Calculated properties

r²SCAN+rVV10 predicts that the reaction W-O + HF → W-F + H-O of one molecule with one W-O bond in glassy WO₃ (at one 1.71 Å bond picked for a low transition state, with the attacked W bonded to 5 O, and the leaving O to 1 W, at the transition state) (remark: a learned potential made the glass; its cells are open ones, with large voids; the attacked bond doesn't fully break; a higher saddle may lie on the way) has an internuclear distance r between the attacked tungsten and the leaving oxygen of 1.76 Å, a d(W–F) between the attacked atom and the F from the molecule of 2.81 Å, a distance of the transferred hydrogen atom from the molecule's fluorine atom of 1.01 Å and an O···H distance (leaving atom to transferred atom) of 1.47 Å.